Calculated properties

## AsP2Se6Sn6 (C2/m, #12)
PET-MAD-S 1.6 (machine-learned potential) results
remark: doubtful: it includes the strain energy of another functional's geometry
energy of mixing from Sn2PSe2 and Sn2AsSe2 in the R-3m structure: 1.921 meV/atom